At the HSEsol level, K2NaSbCl6 (P2_1/c, no. 14) shows a calculated least direct gap of 4.22 eV, a calculated band gap with spin-orbit coupling of 3.97 eV, a density of 2.59 g/cm³ and an energy above competing phases of 10 meV/atom. At the r2SCAN+rVV10 level, a (0001)-oriented surface of Mn3C6N8S3 (P-6, no. 174) shows a surface energy of 0.0 J/m2. According to r2SCAN+rVV10, AlSbSiO6 (Pnc2) has a calculated band gap of 3.7 eV. At the DFT-r2SCAN level, Sr2CoRh3 (R-3m, no. 166) shows a volume of 19 Å³/atom. According to DFT-r2SCAN, a (0 0 1)-oriented surface of Rb3Li(BF4)4 (Pm, no. 6) has a surface energy of 0.1 J/m2. According to r2SCAN+rVV10, Bi2WO5(O2) (Pca2_1, no. 29) has a density of 9.22 g/cm³, an energy above competing phases of 106 meV/atom and a cohesive energy of 4.96 eV/atom. At the DFT-r2SCAN level, LiY (P-3, no. 147) shows a calculated band gap of 0.0 eV. At the DFT-r2SCAN level, MgGa2C2 (P2_1/m, no. 11) shows a calculated band gap of 0.0 eV. At the DFT-r2SCAN level, Er8Lu4C9 (I-42d, no. 122) (no spin) shows a density of 10.45 g/cm³. At the DFT-r2SCAN level, MgTa2N4 (P2_12_12_1, no. 19) shows a volume of 12 Å³/atom. According to DFT-r2SCAN, CaMnN2 (P2_1/c, no. 14) has a calculated band gap of 0.2 eV. According to r2SCAN+rVV10, GaC3N5 (P21/c) has a calculated band gap of 2.1 eV. At the r2SCAN+rVV10 level, MgRu2Se5 (Cmc2_1, no. 36) shows a formation energy of -0.5 eV/atom. According to r2SCAN+U, Na4Fe3OsO12 (P-1, no. 2) has a density of 5.04 g/cm³, an energy above competing phases of 95 meV/atom and a states at Fermi level of 0.13 per eV per atom. According to r2SCAN+U, CuVO2 (C2/m, no. 12) has a calculated least direct gap of 1.19 eV. At the DFT-r2SCAN level, Li22Cu4O13 (C2/m, no. 12) shows a Young's modulus of 146 GPa. At the r2SCAN+rVV10 level, GaSnTe (R-3m, no. 166) shows a bulk modulus of 28 GPa. At the DFT-r2SCAN level, GeMoO4 (P-42_1m, no. 113) shows a formation energy of -1.9 eV/atom. According to DFT-r2SCAN, a (1 0 5)-oriented surface of La2ZnO2 (I4/mmm, no. 139) has a surface energy of 0.7 J/m2. At the DFT-HSE06 level, SrLaGaTcO6 (P-43m, no. 215) shows a calculated band gap of 2.7 eV. According to r2SCAN+rVV10, MoNi3As3 (Cm, no. 8) has a volume of 14 Å³/atom. At the DFT-r2SCAN level, Mg5Nb2O10 (P-1, no. 2) (no spin) shows a shear modulus of 68.2 GPa and a Young's modulus of 169 GPa. As measured, AlO(OH) (diaspore) has a formation enthalpy of -1002.7 kJ/mol (298 K, recommended value, calorimetry). According to r2SCAN+rVV10, delta-aluminum oxyhydroxide (Pmn2_1, no. 31) has a formation energy of -2.5 eV/atom. At the DFT-r2SCAN level, InGaN2 (Pna2_1, no. 33) shows a net magnetic moment of 0.0 μB/atom. According to r2SCAN+U, V3(PO4)2 (vanadium(II) phosphate) (P4_332, no. 212) has a volume of 10 Å³/atom. At the r2SCAN+U level, MnVSiO4 (Pnma, no. 62) shows a density of 4.15 g/cm³ and an energy above competing phases of 30 meV/atom. According to r2SCAN+rVV10, Ag2ZnPtS4 (P2/c, no. 13) has a net magnetic moment of 0.0 μB/atom. According to r2SCAN+U, Zn3FeO4 (P2_1, no. 4) has a net magnetic moment of 0.0 μB/atom. At the DFT-r2SCAN level, a (10-10)-oriented surface of Nb33B6N14 (P321, no. 150) shows a surface energy of 2.8 J/m2. According to DFT-r2SCAN, Ca3Zn2O5 (P2_1/m, no. 11) has a calculated band gap of 3.0 eV. According to DFT-r2SCAN, La2MnIrN4 (I4/mmm) has a calculated band gap of 0.0 eV. According to DFT-r2SCAN, a (0 0 1)-oriented surface of Rb2SrTc2O5F2 (I4/mmm, no. 139) has an ionization energy of 1.6 eV.